Simulation summary

## cubic rubidium hexaiodoplatinate(IV), (001) in-plane biaxial strain of -3%
DFT-r2SCAN results
minimum optical phonon frequency ω_min at the Γ point (imaginary modes negative): -29.08 cm^-1

## Ge2SbScSe5, sheet
DFT-r2SCAN results
remark: doubtful
IP: 4.9 eV

## Mo2Co [I4/mcm]
SCAN results
mean density of states in a window of roughly ±0.2 eV centred on E_F: 0.947 states/eV per atom

## LiFeTaO4 [P4122]
DFT-r2SCAN results
maximum local spin moment: 3.600 μB

## ordered Ta0.5Nb0.5C [Pm]
DFT-r2SCAN results
enthalpy of formation: -0.2 eV per atom

## PbSnHfNbO6 [F-43m]
DFT-PBEsol results
volume: 13 Å^3/atom

## ordered ScIn0.5Ga0.5O3 [R3], -3% [0001] uniaxial strain
SevenNet-0 (machine-learned potential) results
volume: 12 Å^3/atom

## Ti3NbCo8 [P-4m2], uniaxially strained by +2% along [110], zero transverse strain
PET-OMat-S (machine-learned potential) results
strain energy: 4.293 meV per atom
uniaxial tensile stress (negative in compression): 5.415 GPa

## HgBe4Te5 [I-4m2]
DFT-PBEsol results
crystallographic density D_x: 5.983 g cm⁻³
average distance from each atom to its closest neighbor: 2.476 Å
a-axis length: 4.060 Å
length of lattice vector c: 29.45 Å
mean distance d_avg of the 4 nearest atoms from the Be site: 2.448 Å

## Co2NiAl [Fm-3m], at 6 GPa
DFT-PBEsol results
remark: without LO-TO splitting
ω_max(Γ): 373 cm^-1

## Hf2ZrS6, 2D sheet, ε_biax = -2% in plane
DFT-PBE results
remark: doubtful
electron effective mass: 0.39 m0

## ScInSi2O7 [C2], +2% [010] uniaxial strain
DFT (LDA) results
calculated direct gap E_g,dir: 3.512 eV

## La2CrAlO6 [R-3]
DFT-PBE results
harmonic average of the effective mass of holes over crystal directions: 2.754 m0
maximum local spin moment: 2.696 μB

## Na2Si2Se5 [Cmcm], (100) in-plane biaxial strain of -0.75%
DFT-PBEsol results
a-axis length: 13.37 Å
lattice constant b: 13.04 Å
length of lattice vector c: 10.78 Å
crystallographic density D_x: 3.513 g cm⁻³
average distance from each atom to its closest neighbor: 2.416 Å
minimum first-shell coordination distance d_min of Na: 2.958 Å
expt.: unstrained Na2Si2Se5 (phase not stated): density 3.47 g/cm³ (orthorhombic, experimental density)

## Sn3N2P2 [Pm]
MACE-MPA-0 (machine-learned potential) results
enthalpy of formation: 0.3 eV per atom

## ordered Cd0.5Zn0.5F2 [I41/a]
PET-OMat-S (machine-learned potential) results
volume: 13 Å^3/atom

## cuprous fluoride [Fm-3m]
LDA (VWN) results
mean density of states in a window of roughly ±0.2 eV centred on E_F: 1.064 states/eV per atom
⟨v_F⟩: 1.579 10⁵ m/s

## InAl2P2Sb [P3m1], on the lattice of InAl2P2As
DFT-PBEsol results
remark: without LO-TO splitting
ω_max(Γ): 464 cm^-1

## Sn3CGe2 [I-4m2]
PBEsol+D3 results
mean density of states in a window of roughly ±0.2 eV centred on E_F: 0.189 states/eV per atom

## YBiCr2O6 [R3], +1.2% biaxial strain in the (0001) plane
WC results
magnetization M: 0.6 μB/atom

## ordered WS0.75Se1.25 [P3m1], (0001) plane strained biaxially by +2%, remaining dimensions unchanged
GFN1-xTB (tight binding) results
electron effective mass: 0.63 m0

## Sc2Ge2Se2S3 [P3m1], (0001) plane strained biaxially by +1%, remaining dimensions unchanged
rVV10 results
average distance from each atom to its closest neighbor: 2.691 Å
minimum first-shell coordination distance d_min of Ge: 2.754 Å
longest Ge–X distance (X = first-shell neighbor): 2.849 Å

## LuAuH2F2 [R3m]
PET-MAD-S 1.6+D3(BJ) (machine-learned potential) results
remark: without LO-TO splitting
ω_max(Γ): 1577 cm^-1

## zirconium oxide [P42/mnm], fixed SnO2 cell
DFT-PBEsol results
calculated band gap E_g: 3.7 eV
expt.: ZrO2 (phase not stated): band gap 5.8 eV (gate oxide)

## SrPbTi2O6 [I4mm], +0.75% uniaxial strain along [100]
DFT-PBE results
strain energy: 0.238 meV per atom
uniaxial tensile stress (negative in compression): 0.549 GPa

## TiSiP2O [Cc]
DFT-PBEsol results
calculated band gap E_g: 0.0 eV

## ZnPbSi [P63/mmc]
MACE-MPA-0 (machine-learned potential) results
remark: doubtful: the cell is unstable against strain in DFT
elastic modulus C11: 25.26 GPa
elastic modulus C12: 87.22 GPa
elastic modulus C13: 24.69 GPa
elastic modulus C33: 64.52 GPa
elastic modulus C44: -3.27 GPa

## ordered Ga0.8Al0.2As [Cm]
DFT-PBE results
harmonic average of the effective mass of holes over crystal directions: 0.076 m0

## GeSSe [P-3m1]
DFT (LDA) results
volume: 20 Å^3/atom

## ordered SnS0.5Te0.25Se0.25 [Pm]
HSEsol results
calculated band gap E_g: 0.8 eV

## Ta3Mo [P4/mmm], (001) plane strained biaxially by -2.25%, remaining dimensions unchanged
DFT (LDA) results
remark: without LO-TO splitting
ω_max(Γ): 222 cm^-1

## B-tantalum(V) oxide, (010) plane strained biaxially by +2.25%, remaining dimensions unchanged
DFT-r2SCAN results
calculated band gap E_g: 3.3 eV
expt.: unstrained Ta2O5 (phase not stated): band gap 4.0 eV (approximate)